AlIn2GaAsP3 [Cm]; PBEsol+D3(BJ); enthalpy of mixing ΔH_mix from the P-42m end members AlIn2GaAs4 and AlIn2GaP4 4.263 meV atom⁻¹